First-principles data

Compound & Case & Functional & Remark & Barrier to hop into a neighbouring Zr vacancy [eV] \\
\hline
Ru_Zr in a-Zr$_{41}$Si$_{11}$N$_{48}$ & site average & PBEsol on r²SCAN geometries & not checked against measurements; a learned potential made the glass; some hops don't start from their lowest state; some hops end in hardly any well; sites were chosen for an easy hop of the host's atom & 1.42 \\